When the reaction SiH4(g) + Cl* → H* + SiH3Cl(g) (exchange with a surface group; the two bonds swap partners) at a surface Si atom on chlorine-covered silicon (001)-2×1 surface with a single subsurface phosphorus atom immediately under the reacting site (2.36 nm² supercell) is calculated with r²SCAN+rVV10 (remark: not checked against measurements), the activation barrier from the adsorbed state is 1.54 eV, the transition-state energy relative to the separated reactants is 1.41 eV and the reverse activation barrier measured from the adsorbed final state is 1.21 eV.

When the etch step *OH + *OH → *O + H2O(g) (H2O forming from OH and a neighbouring OH; once the site has reacted with 2 HF) on unpassivated MgO(100) surface (cell area 1.41 nm²) is calculated with HSE06-D3(BJ)//r²SCAN+rVV10 (remark: not checked against measurements; a higher saddle may lie on the way; the initial surface may have a lower form; the saddle covers only a later part of the step), the activation barrier is 0.53 eV.

When the reaction O-H* + SiH3(NSi2H6) → O-SiH3* + disilazane on methyl-functionalized amorphous SiO2 (model of SiOCH) with 2.8 Si-CH3/nm² and 1.4 OH/nm² (surface cell area 1.45 nm²) is calculated with ωB97M-V//r²SCAN+rVV10 (remark: r2SCAN+rVV10 missed its lab check on barriers; one patch of a glass that a learned potential made; the slab may have a lower form), the E_a from the adsorbed state is 1.08 eV and the transition-state energy relative to the separated reactants is 0.46 eV.

We ran RPBE//r²SCAN+rVV10 on the reaction Cl* + H* → HCl(g) (recombinative desorption) at the two atoms of one dimer (Ge-Cl and Ge-H) on otherwise H-covered 2×1 Ge(001) under an in-plane strain of −1.5% (2.48 nm² supercell) (remark: r2SCAN+rVV10 missed its lab check on barriers) and found that its reaction barrier is 1.50 eV, its reverse activation barrier measured from the adsorbed final state is 0.06 eV and its effective energy barrier including the desorption step (largest climb from any state to any later state) is 1.50 eV.

When the reaction C2H5S* → C2H4 + S* + H* at a full inhibitor layer of ethanethiol (bound by EtSH + OH* → C2H5S* + H2O; 4.5 per nm²) on a-Al2O3 slab with 7.2 surface OH per nm² (surface cell area 1.11 nm²) is calculated with rev-vdW-DF2//r²SCAN+rVV10 (remark: r2SCAN+rVV10 missed its lab check on layers' densities and losses; one patch of a glass that a learned potential made; the slab has a lower form), the activation energy barrier is 2.21 eV, the ΔE_rxn (adsorbed products) is 1.85 eV, the reaction energy after desorption of the gaseous product is 1.93 eV and the by-product desorption energy is 0.08 eV.

We ran HSE06-D3(BJ)//r²SCAN+rVV10 on the reaction Cl* + H* → HCl(g) (recombinative desorption) at the two atoms of one dimer (Ge-Cl and Si-H) on otherwise H-terminated Ge(001)-(2×1) (2.56 nm² supercell) (remark: r2SCAN+rVV10 missed its lab check on barriers; the saddle may be that of another motion) and found that its reaction barrier is 2.26 eV, its reverse activation barrier measured from the adsorbed final state is 0.02 eV and its effective energy barrier including the desorption step (largest climb from any state to any later state) is 2.41 eV.

When the reaction Si-H* + RuO4 → Si-(RuO4·H)* on β-Si3N4(0001) with 6.0 Si-H and 6.0 NH per nm² (1.50 nm² cell) is calculated with rev-vdW-DF2//r²SCAN+rVV10 (remark: r2SCAN+rVV10 missed its lab check on barriers; an electron probably moves on adsorption), the E_a from the adsorbed state is 0.29 eV.

We ran r²SCAN+rVV10 on the reaction PhPO3H2 → C6H6O3P* + H* (by O-H scission; PhPO3H2 = phenylphosphonic acid) on bare W(110) (1.13 nm² cell) (remark: this method missed its lab check on barriers) and found that its E_a from the adsorbed state is 0.09 eV and its transition-state energy relative to the separated reactants is -4.36 eV.

We ran ωB97M-V//r²SCAN+rVV10 on the reaction O-H* + RuO4 → O-RuO3(OH)* on a-TiO2 slab with 4.1 surface OH per nm² (surface cell area 1.46 nm²) (remark: r2SCAN+rVV10 missed its lab check on barriers; one patch of a glass that a learned potential made) and found that its E_a from the adsorbed state is 1.61 eV and its transition-state energy relative to the separated reactants is 1.02 eV.

When the reaction CF3C2H4SH → C3H4F3S* + H* (by C-H scission, with the H going to the surface's N) on bare TiN(100) (1.16 nm² cell) is calculated with rev-vdW-DF2//r²SCAN+rVV10 (remark: r2SCAN+rVV10 missed its lab check on barriers), the E_a from the adsorbed state is 0.92 eV and the transition-state energy relative to the separated reactants is 0.11 eV.

When the etch step (*Si)SiH(OH)2 + H2O(g) → *SiH + SiH(OH)3(g) (H2O breaking the last Si-Si back bond) on mono-H-terminated Si(111), one H per top-layer Si (1.15 nm² supercell) is calculated with rev-vdW-DF2//r²SCAN+rVV10 (remark: r2SCAN+rVV10 missed its lab check on barriers), the intrinsic activation energy (relative to the adsorbed reactant) is 1.29 eV, the transition-state energy relative to the separated reactants is 0.89 eV and the reverse reaction barrier with the products still adsorbed is 1.90 eV.

We ran rev-vdW-DF2//r²SCAN+rVV10 on the ligand transfer F* + SiCl2(CH3)2 → Cl* + SiFCl(CH3)2, which hands Cl to the added Al atom (originally bonded to 5 F) on AlF3/α-AlF3(01-12) with one AlF3 unit added (1.92 nm² supercell) (remark: r2SCAN+rVV10 missed its lab check on barriers; the barrier may be largely the molecule's release from another site) and found that its intrinsic activation energy (relative to the adsorbed reactant) is 1.53 eV, its transition-state energy relative to the separated reactants is 0.74 eV, its reverse reaction barrier with the products still adsorbed is 2.03 eV and its overall activation barrier including product desorption (maximum energy increase from any state to a subsequent one) is 1.53 eV.

When the ligand transfer F* + Hacac → acac* + HF, which hands acac to a top Ga atom (originally bonded to 3 F and 2 O) on β-Ga2O3(010) slab with a fluorinated surface holding 11.6 F per nm² (1.37 nm² supercell) is calculated with r²SCAN+rVV10 (remark: this method missed its lab check on barriers; a lower path may exist; the saddle may be that of another motion; the surface is metastable, as it has a lower form), the intrinsic activation energy (relative to the adsorbed reactant) is 0.91 eV, the transition-state energy relative to the separated reactants is -1.15 eV, the reverse reaction barrier with the products still adsorbed is 0.46 eV and the overall activation barrier including product desorption (maximum energy increase from any state to a subsequent one) is 1.21 eV.

When the reaction N-H* + MoCl5 → N-MoCl4* + HCl at a full inhibitor layer of (dimethylamino)trimethylsilane (bound by SiMe3(NMe2) + H* → SiC3H9* + C2H7N; 2.5 per nm²) on NH2/OH/NH-terminated amorphous Si2N2O (1.7, 3.4 and 3.4 groups/nm², respectively) (surface cell area 1.18 nm²) is calculated with HSE06-D3(BJ)//r²SCAN+rVV10 (remark: not checked against measurements; its edge-sharing tetrahedra may be unusually reactive; its electronic state is in doubt; one patch of a glass that a learned potential made; the slab has a lower form), the E_a from the adsorbed state is 0.39 eV.

We ran rev-vdW-DF2//r²SCAN+rVV10 on the etch step *RuF3 + *F → RuF4(g) (the Ru is an adatom, and takes F from the terrace) on Ru(0001) + 8.9 F nm⁻² (terrace) (1.01 nm² supercell) (remark: not checked against measurements; the path was followed in a higher electronic state) and found that its reaction barrier with respect to the path's starting point is 0.05 eV and its reverse reaction barrier with the products still adsorbed is 0.32 eV.

When the reaction C2H4(g) → C2H4* (addition to dangling bonds; one C atom bonds to the bare site) at a bare C atom at a step's edge on 4H-polytype SiC, (0001) surface with bilayer steps, remaining dangling bonds terminated by H (C-H at a neighbouring site, 2.62 nm² periodic surface cell) is calculated with ωB97M-V//r²SCAN+rVV10 (remark: r2SCAN+rVV10 missed its lab check on barriers), the activation barrier from the adsorbed state is 0.47 eV, the transition-state energy relative to the separated reactants is 0.18 eV, the reverse barrier is 0.73 eV and the effective energy barrier (largest climb from any state to any later state on the path) is 0.47 eV.

We ran r²SCAN+rVV10 on the reaction O-H* + Ti(NMe2)4 → O-Ti(NMe2)3* + HNMe2 (Ti(NMe2)4 = tetrakis(dimethylamido)titanium) on Cu2O(100) with 5.6 bridging OH per nm² (a model of copper's native oxide) (1.43 nm² cell) (remark: this method missed its lab check on barriers) and found that its E_a from the adsorbed state is 0.17 eV and its transition-state energy relative to the separated reactants is -0.98 eV.

We ran optB88-vdW//r²SCAN+rVV10 on the reaction O-H* + MoO2Cl2 → O-MoO2Cl* + HCl on hydroxylated monoclinic ZrO2(-111), with 4.5 bridging OH per nm² (1.33 nm² cell) (remark: r2SCAN+rVV10 missed its lab check on barriers; a higher saddle may lie on the way; includes a rearrangement of the surface; the saddle covers only part of the step) and found that its E_a from the adsorbed state is 0.52 eV.

We ran RPBE//r²SCAN+rVV10 on the reaction AsH3(g) → AsH2* + H* (dissociative adsorption) at the two atoms of one dimer (bare Si and bare Si) on clean Si0.25Ge0.75(001)-(2×1), coherently strained to the Si lattice constant (−3.0%) (2.36 nm² supercell) (remark: r2SCAN+rVV10 missed its lab check on barriers; one random arrangement of the alloy) and found that its activation barrier from the adsorbed state is 0.54 eV, its transition-state energy relative to the separated reactants is 0.24 eV and its reverse barrier is 1.94 eV.

We ran optB88-vdW//r²SCAN+rVV10 on the reaction Si(nPr)(OMe)3 → Si(nPr)(OMe)2* + OMe* (Si(nPr)(OMe)3 = trimethoxy(propyl)silane) on clean Cu(111) surface (surface cell area 1.48 nm²) (remark: r2SCAN+rVV10 missed its lab check on barriers) and found that its E_a from the adsorbed state is 1.25 eV and its transition-state energy relative to the separated reactants is 0.16 eV.

We ran optB88-vdW//r²SCAN+rVV10 on the reaction SnCl4 → SnCl3* + Cl* on amorphous HfO2 with 6.7 OH per nm² (1.19 nm² cell) (remark: r2SCAN+rVV10 missed its lab check on barriers; one patch of a glass that a learned potential made) and found that its E_a from the adsorbed state is 0.87 eV and its transition-state energy relative to the separated reactants is -1.09 eV.

When the reaction IMe → C5H7N2* + H* (by C-H scission; IMe = 1,3-dimethylimidazol-2-ylidene) on clean Mo(110) surface (surface cell area 1.12 nm²) is calculated with RPBE//r²SCAN+rVV10 (remark: r2SCAN+rVV10 missed its lab check on barriers), the E_a from the adsorbed state is 1.09 eV and the transition-state energy relative to the separated reactants is -0.53 eV.

We ran ωB97M-V//r²SCAN+rVV10 on the reaction N-AlMe2* + H → N-AlMe* + CH4 (ligand's removal by a hydrogen atom; following N-H* + AlMe3 → N-AlMe2* + CH4; the grafted Al is bonded to one N and one NH2 of the surface) on AlN(10-10), with one NH2 on each top Al and one H on each top N (0.93 nm² cell) (remark: not checked against measurements) and found that its activation barrier from the adsorbed state is 1.01 eV, its transition-state energy relative to the separated reactants is 0.97 eV and its reverse activation barrier measured from the adsorbed final state is 2.10 eV.

We ran HSE06-D3(BJ)//r²SCAN+rVV10 on the reaction Sn (second layer) + Si (top layer) → Sn (top layer) + Si (second layer) (direct exchange between the top two layers; the two bonded atoms swap places directly, with no adatom or vacancy to help) on Si(001)-(2×1):H at an in-plane strain of +3.0% (2.51 nm² supercell) (remark: not checked against measurements) and found that its reaction barrier is 3.14 eV, its reverse barrier is 2.97 eV and its effective energy barrier (largest climb from any state to any later state on the path) is 3.24 eV.